First-principles data

| Compound | System | Functional | Remark | Result |
|---|---|---|---|---|
| a 3-atom Ir cluster on bare TiN(111), ending in Ti | lowest form found, unreacted with the surface | PBEsol | the same calculation in r2SCAN+rVV10 missed its lab check; includes a change of the slab's own moment; the slab's magnetism may be an artefact | ΔE per atom relative to bulk metal -0.33 eV; average energy per atom needed to remove all atoms of the cluster from the surface to vacuum as free atoms 8.70 eV |
| 3-atom Ir nanocluster on the CH3-capped Si(111) surface, one CH3 per top Si atom | lowest form found, unreacted with the surface | rev-vdW-DF2 | the same calculation in r2SCAN+rVV10 missed its lab check; rests on an intact structure that is metastable against reacting with the surface | ΔE per atom relative to bulk metal 4.27 eV; average energy per atom needed to remove all atoms of the cluster from the surface to vacuum as free atoms 3.44 eV |
| adsorbed Co3 cluster on the basal plane of monolayer 1T-SnS2 | lowest form found, including any reaction with the surface | r2SCAN+rVV10 | this method missed its lab check; an atom lies within the surface; it reacts with the surface, and a lower structure may well be missing; its magnetic state differs between methods; the reference is hcp Co, though this method puts fcc lower | ΔE per atom relative to bulk metal 0.57 eV |
| Co_4 on single-layer WSe2 | lowest form found, unreacted with the surface | r2SCAN+rVV10 | this method missed its lab check; rests on an intact structure that is metastable against reacting with the surface; the reference is hcp Co, though this method puts fcc lower | ΔE per atom relative to bulk metal 2.42 eV |
| Pd_5 cluster adsorbed on Cu(111) | lowest form found, unreacted with the surface | r2SCAN+rVV10 | this method missed its lab check; this method wrongly makes the bulk metal magnetic | ΔE per atom relative to bulk metal 0.45 eV |
| a 6-atom W cluster on Ti(0001) | lowest form found, unreacted with the surface | PBEsol | the same calculation in r2SCAN+rVV10 missed its lab check; rests on an intact structure that is metastable against reacting with the surface; the program warned about an electronic state; the slab's magnetism may be an artefact | ΔE per atom relative to bulk metal 1.35 eV; average energy per atom needed to remove all atoms of the cluster from the surface to vacuum as free atoms 7.80 eV; ΔE of fission into supported clusters of size 4 and 2 1.34 eV; ΔE of fission into supported clusters of size 3 and 3 1.31 eV |
| a 5-atom Ta cluster on α-cristobalite SiO2(101) with 4.9 single silanols per nm² | lowest form found, unreacted with the surface | rev-vdW-DF2 | the same calculation in r2SCAN+rVV10 missed its lab check; may include a change of the surface itself; rests on an intact structure that is metastable against reacting with the surface | ΔE per atom relative to bulk metal 3.06 eV; average energy per atom needed to remove all atoms of the cluster from the surface to vacuum as free atoms 5.20 eV |
| Co_5 cluster adsorbed on Ru(0001) | lowest form found, unreacted with the surface | r2SCAN+rVV10 | this method missed its lab check; the reference is hcp Co, though this method puts fcc lower | ΔE per atom relative to bulk metal 0.48 eV |
| 4-atom Cu nanocluster on the Ge(100)-(2×1) surface whose dimer atoms are each terminated by one H | lowest form found, unreacted with the surface | r2SCAN+rVV10 | this method missed its lab check; may include a change of the surface itself; rests on an intact structure that is metastable against reacting with the surface; the flat form isn't level | ΔE per atom relative to bulk metal 1.44 eV; average energy per atom needed to remove all atoms of the cluster from the surface to vacuum as free atoms 2.70 eV; ΔE of fission into supported clusters of size 2 and 2 1.13 eV |
| Cu_2/Si0.5Ge0.5(100)-(2×1) with each surface dimer atom capped by one H | lowest form found, unreacted with the surface | rev-vdW-DF2 | the same calculation in r2SCAN+rVV10 missed its lab check; rests on an intact structure that is metastable against reacting with the surface | ΔE per atom relative to bulk metal 1.41 eV; average energy per atom needed to remove all atoms of the cluster from the surface to vacuum as free atoms 2.18 eV |
| Rh_2/m-HfO2(-111) (clean surface) | lowest form found, unreacted with the surface | rev-vdW-DF2 | the same calculation in r2SCAN+rVV10 missed its lab check | ΔE per atom relative to bulk metal 2.49 eV; average energy per atom needed to remove all atoms of the cluster from the surface to vacuum as free atoms 3.62 eV |
| a 5-atom Cu cluster on β-Si3N4(10-10) with 4.5 NH2 and 4.5 NH per nm² | lowest form found, unreacted with the surface | r2SCAN+rVV10 | this method missed its lab check | ΔE per atom relative to bulk metal 1.57 eV; average energy per atom needed to remove all atoms of the cluster from the surface to vacuum as free atoms 2.56 eV; ΔE of fission into supported clusters of size 3 and 2 1.41 eV |
| Mo_5 on single-layer MoTe2 | lowest form found, unreacted with the surface | rev-vdW-DF2 | the same calculation in r2SCAN+rVV10 missed its lab check | ΔE per atom relative to bulk metal 2.81 eV; average energy per atom needed to remove all atoms of the cluster from the surface to vacuum as free atoms 3.95 eV |
| a 5-atom Co cluster on monolayer 1T-HfS2 | lowest form found, unreacted with the surface | r2SCAN+rVV10 | this method missed its lab check; rests on an intact structure that is metastable against reacting with the surface; the flat form isn't level; the reference is hcp Co, though this method puts fcc lower | ΔE per atom relative to bulk metal 1.53 eV |
| Pd_5/θ-TaN(0001)-Ta (clean surface, Ta-terminated) | lowest form found, unreacted with the surface | r2SCAN+rVV10 | this method missed its lab check; a larger cell may hold a lower, longer shape; the program warned about an electronic state; the slab's magnetism may be an artefact; this method wrongly makes the bulk metal magnetic; a cluster changed between flat and heaped in this method | ΔE per atom relative to bulk metal -1.02 eV |
| Pd_4 cluster adsorbed on Mo(110) | lowest form found, unreacted with the surface | r2SCAN+rVV10 | this method missed its lab check; this method wrongly makes the bulk metal magnetic | ΔE per atom relative to bulk metal -0.49 eV |